Simulation summary

r2SCAN gives Co3Zn2 intermetallic (R-3m) an unscreened Drude plasma energy of 4.33 eV, a lowest-energy plasmon of 13.49 eV, a −Re(ε)/Im(ε) at a wavelength of 633 nm of 0.22, a total solar absorptance of an opaque surface of 35 %, a fraction of daylight transmitted by a 10-nm-thick film of 18 % and a width of the energy range where the principal components of Re ε differ in sign of 0.00 eV.
r2SCAN gives Mg6AgZn5 intermetallic (Cmmm) an unscreened Drude plasma energy of 7.67 eV, a smallest principal Drude plasma energy ħω_p of 7.42 eV, a lowest-energy plasmon of 11.38 eV, a −Re(ε)/Im(ε) at a wavelength of 633 nm of 3.0, a total solar absorptance of an opaque surface of 14 % and a fraction of daylight transmitted by a 10-nm-thick film of 24 %.
r2SCAN predicts that Y4Au3Ge (Pmm2) has an unscreened Drude plasma energy of 3.02 eV, a smallest principal Drude plasma energy ħω_p of 1.28 eV, a lowest-energy plasmon of 12.84 eV, a −Re(ε)/Im(ε) at a wavelength of 633 nm of 0.29, a total solar absorptance of an opaque surface of 44 % and a fraction of daylight transmitted by a 10-nm-thick film of 36 %.
r2SCAN gives Ca2Ag3 intermetallic (R-3m) an unscreened Drude plasma energy of 4.85 eV, a smallest principal Drude plasma energy ħω_p of 4.73 eV, a lowest-energy plasmon of 4.03 eV, a width of the transparent region above the plasmon frequency of 0.00 eV, a −Re(ε)/Im(ε) at a wavelength of 633 nm of 1.4 and a total solar absorptance of an opaque surface of 27 %.
r2SCAN predicts that Sr3Cu4Zn2 intermetallic (C2/m) has an unscreened Drude plasma energy of 3.96 eV, a smallest principal Drude plasma energy ħω_p of 2.56 eV, a lowest-energy plasmon of 7.57 eV, a −Re(ε)/Im(ε) at a wavelength of 633 nm of 1.1, a total solar absorptance of an opaque surface of 31 % and a fraction of daylight transmitted by a 10-nm-thick film of 44 %.
r2SCAN predicts that La3Ru2Cu4 (C2/m) has an unscreened Drude plasma energy of 2.83 eV, a smallest principal Drude plasma energy ħω_p of 2.16 eV, a lowest-energy plasmon of 11.17 eV, a −Re(ε)/Im(ε) at a wavelength of 633 nm of 0.04, a total solar absorptance of an opaque surface of 41 % and a fraction of daylight transmitted by a 10-nm-thick film of 18 %.
r2SCAN+rVV10 predicts that the scandium gallium telluride Sc6GaTe5 (C2/m) has an unscreened Drude plasma energy of 3.39 eV, a smallest principal Drude plasma energy ħω_p of 3.20 eV, a lowest-energy plasmon of 16.53 eV, a total solar absorptance of an opaque surface of 61 %, a fraction of daylight transmitted by a 10-nm-thick film of 48 % and a width of the energy range where the principal components of Re ε differ in sign of 0.00 eV.
r2SCAN gives the yttrium copper selenide Y2Cu2Se (R-3m) an unscreened Drude plasma energy of 3.81 eV, a smallest principal Drude plasma energy ħω_p of 2.75 eV, a lowest-energy plasmon of 2.30 eV, a width of the transparent region above the plasmon frequency of 0.00 eV, a −Re(ε)/Im(ε) at a wavelength of 633 nm of 1.0 and a total solar absorptance of an opaque surface of 45 %.
r2SCAN gives Fe3Al (Immm) an unscreened Drude plasma energy of 5.84 eV, a smallest principal Drude plasma energy ħω_p of 5.56 eV, a lowest-energy plasmon of 17.41 eV, a −Re(ε)/Im(ε) at a wavelength of 633 nm of 0.16, a total solar absorptance of an opaque surface of 38 % and a fraction of daylight transmitted by a 10-nm-thick film of 27 %.
r2SCAN predicts that TiCu8Zn2 intermetallic (C2/m) has an unscreened Drude plasma energy of 3.97 eV, a smallest principal Drude plasma energy ħω_p of 3.43 eV, a lowest-energy plasmon of 11.98 eV, a −Re(ε)/Im(ε) at a wavelength of 633 nm of 0.27, a total solar absorptance of an opaque surface of 33 % and a fraction of daylight transmitted by a 10-nm-thick film of 13 %.
r2SCAN gives Mg5AgAu2 intermetallic (Pbam) an unscreened Drude plasma energy of 6.66 eV, a smallest principal Drude plasma energy ħω_p of 6.22 eV, a lowest-energy plasmon of 9.04 eV, a −Re(ε)/Im(ε) at a wavelength of 633 nm of 2.1, a total solar absorptance of an opaque surface of 16 % and a fraction of daylight transmitted by a 10-nm-thick film of 30 %.
r2SCAN predicts that YPtCu4 intermetallic (F-43m) has an unscreened Drude plasma energy of 4.51 eV, a lowest-energy plasmon of 13.55 eV, a −Re(ε)/Im(ε) at a wavelength of 633 nm of 0.17, a total solar absorptance of an opaque surface of 39 %, a fraction of daylight transmitted by a 10-nm-thick film of 33 % and an average interband ε₂ between 800 and 2500 nm of 41.
r2SCAN predicts that the calcium silver indium germanide Ca2Ag3InGe4 (P-4m2) has an unscreened Drude plasma energy of 4.36 eV, a smallest principal Drude plasma energy ħω_p of 1.91 eV, a lowest-energy plasmon of 13.04 eV, a total solar absorptance of an opaque surface of 43 %, a fraction of daylight transmitted by a 10-nm-thick film of 27 % and a width of the energy range where the principal components of Re ε differ in sign of 0.25 eV.
r2SCAN+rVV10 gives the manganese niobium sulfide MnNbS4 (C2/m) an unscreened Drude plasma energy of 2.49 eV, a smallest principal Drude plasma energy ħω_p of 1.08 eV, a lowest-energy plasmon of 7.25 eV, a total solar absorptance of an opaque surface of 62 %, a fraction of daylight transmitted by a 10-nm-thick film of 37 % and a width of the energy range where the principal components of Re ε differ in sign of 0.34 eV.
r2SCAN gives Zr4Rh3Pt intermetallic (Pm) an unscreened Drude plasma energy of 3.14 eV, a smallest principal Drude plasma energy ħω_p of 2.93 eV, a lowest-energy plasmon of 14.50 eV, a total solar absorptance of an opaque surface of 45 %, a fraction of daylight transmitted by a 10-nm-thick film of 22 % and a width of the energy range where the principal components of Re ε differ in sign of 0.00 eV.
r2SCAN gives C2N2OY6 (C2/m) an unscreened Drude plasma energy of 1.64 eV, a smallest principal Drude plasma energy ħω_p of 1.43 eV, a lowest-energy plasmon of 13.39 eV, a total solar absorptance of an opaque surface of 68 %, a fraction of daylight transmitted by a 10-nm-thick film of 52 % and a width of the energy range where the principal components of Re ε differ in sign of 0.00 eV.
r2SCAN predicts that H2O5Pa2Rb3 (I4/mmm) has an unscreened Drude plasma energy of 0.27 eV, a smallest principal Drude plasma energy ħω_p of 0.03 eV, an onset of interband transitions of 4.74 eV, a total solar absorptance of an opaque surface of 90 %, a fraction of daylight transmitted by a 10-nm-thick film of 97 % and a width of the energy range where the principal components of Re ε differ in sign of 0.00 eV.
r2SCAN predicts that Ca2Pd6SiP (Pmmn) has an unscreened Drude plasma energy of 3.12 eV, a smallest principal Drude plasma energy ħω_p of 2.74 eV, a lowest-energy plasmon of 10.70 eV, a total solar absorptance of an opaque surface of 46 %, a fraction of daylight transmitted by a 10-nm-thick film of 33 % and a width of the energy range where the principal components of Re ε differ in sign of 0.00 eV.
r2SCAN predicts that Ni3RhZn4 intermetallic (Pmmm) has an unscreened Drude plasma energy of 4.95 eV, a smallest principal Drude plasma energy ħω_p of 4.65 eV, a lowest-energy plasmon of 13.36 eV, a −Re(ε)/Im(ε) at a wavelength of 633 nm of 0.39, a total solar absorptance of an opaque surface of 39 % and a fraction of daylight transmitted by a 10-nm-thick film of 28 %.
r2SCAN predicts that VRh4Zn2Ga intermetallic (P4/mmm) has an unscreened Drude plasma energy of 3.09 eV, a smallest principal Drude plasma energy ħω_p of 2.88 eV, a lowest-energy plasmon of 14.09 eV, a total solar absorptance of an opaque surface of 43 %, a fraction of daylight transmitted by a 10-nm-thick film of 13 % and a width of the energy range where the principal components of Re ε differ in sign of 0.00 eV.
r2SCAN gives Ca2Cu3ZnSn4 (P-4m2) an unscreened Drude plasma energy of 5.15 eV, a smallest principal Drude plasma energy ħω_p of 4.07 eV, a lowest-energy plasmon of 12.81 eV, a total solar absorptance of an opaque surface of 41 %, a fraction of daylight transmitted by a 10-nm-thick film of 30 % and a width of the energy range where the principal components of Re ε differ in sign of 0.00 eV.
r2SCAN gives HfRhIrPt intermetallic (Pmmm) an unscreened Drude plasma energy of 5.47 eV, a smallest principal Drude plasma energy ħω_p of 5.24 eV, a lowest-energy plasmon of 13.67 eV, a total solar absorptance of an opaque surface of 43 %, a fraction of daylight transmitted by a 10-nm-thick film of 27 % and a width of the energy range where the principal components of Re ε differ in sign of 0.00 eV.
r2SCAN+rVV10 predicts that Y3CTe2 (Immm) has an unscreened Drude plasma energy of 3.23 eV, a smallest principal Drude plasma energy ħω_p of 1.88 eV, a lowest-energy plasmon of 1.16 eV, an onset of interband transitions of 0.36 eV, a width of the transparent region above the plasmon frequency of 0.33 eV and a total solar absorptance of an opaque surface of 65 %.
r2SCAN gives Nb2Ni2Pt intermetallic (P4/mbm) an unscreened Drude plasma energy of 3.82 eV, a smallest principal Drude plasma energy ħω_p of 3.01 eV, a lowest-energy plasmon of 9.76 eV, a total solar absorptance of an opaque surface of 43 %, a fraction of daylight transmitted by a 10-nm-thick film of 15 % and a width of the energy range where the principal components of Re ε differ in sign of 0.00 eV.
r2SCAN+U gives the strontium niobium vanadium oxide SrNbV2O8 (P-3m1) an unscreened Drude plasma energy of 1.45 eV, a smallest principal Drude plasma energy ħω_p of 0.30 eV, a lowest-energy plasmon of 1.33 eV, a width of the transparent region above the plasmon frequency of 2.41 eV, a total solar absorptance of an opaque surface of 81 % and a fraction of daylight transmitted by a 10-nm-thick film of 94 %.
r2SCAN gives Sc4Ni2RhAu intermetallic (R-3m) an unscreened Drude plasma energy of 5.53 eV, a smallest principal Drude plasma energy ħω_p of 5.39 eV, a lowest-energy plasmon of 12.58 eV, a −Re(ε)/Im(ε) at a wavelength of 633 nm of 0.35, a total solar absorptance of an opaque surface of 39 % and a fraction of daylight transmitted by a 10-nm-thick film of 49 %.
r2SCAN gives the scandium nickel aluminum nitride ScNiAlN (P4/nmm) an unscreened Drude plasma energy of 4.25 eV, a smallest principal Drude plasma energy ħω_p of 3.46 eV, a lowest-energy plasmon of 12.02 eV, a total solar absorptance of an opaque surface of 50 %, a fraction of daylight transmitted by a 10-nm-thick film of 38 % and a width of the energy range where the principal components of Re ε differ in sign of 0.00 eV.
r2SCAN predicts that the strontium yttrium boride Sr3YB24 (Pmmm) has an unscreened Drude plasma energy of 2.92 eV, a smallest principal Drude plasma energy ħω_p of 1.58 eV, a lowest-energy plasmon of 1.16 eV, an onset of interband transitions of 2.29 eV, a width of the transparent region above the plasmon frequency of 1.13 eV and a total solar absorptance of an opaque surface of 69 %.
r2SCAN predicts that Mg8RuIr2 intermetallic (Immm) has an unscreened Drude plasma energy of 3.68 eV, a smallest principal Drude plasma energy ħω_p of 2.92 eV, a lowest-energy plasmon of 13.18 eV, a −Re(ε)/Im(ε) at a wavelength of 633 nm of 0.07, a total solar absorptance of an opaque surface of 41 % and a fraction of daylight transmitted by a 10-nm-thick film of 22 %.
r2SCAN predicts that Hf2GaAl3 (R-3m) has an unscreened Drude plasma energy of 2.35 eV, a smallest principal Drude plasma energy ħω_p of 2.27 eV, a lowest-energy plasmon of 17.06 eV, a total solar absorptance of an opaque surface of 42 %, a fraction of daylight transmitted by a 10-nm-thick film of 15 % and a width of the energy range where the principal components of Re ε differ in sign of 0.00 eV.
r2SCAN gives the strontium copper aluminum silicide SrCu2AlSi (Imm2) an unscreened Drude plasma energy of 5.04 eV, a smallest principal Drude plasma energy ħω_p of 4.37 eV, a lowest-energy plasmon of 13.99 eV, a total solar absorptance of an opaque surface of 45 %, a fraction of daylight transmitted by a 10-nm-thick film of 28 % and a width of the energy range where the principal components of Re ε differ in sign of 0.00 eV.
r2SCAN gives La4Ir3 intermetallic (C2/m) an unscreened Drude plasma energy of 3.27 eV, a smallest principal Drude plasma energy ħω_p of 3.20 eV, a lowest-energy plasmon of 11.26 eV, a total solar absorptance of an opaque surface of 51 %, a fraction of daylight transmitted by a 10-nm-thick film of 30 % and a width of the energy range where the principal components of Re ε differ in sign of 0.00 eV.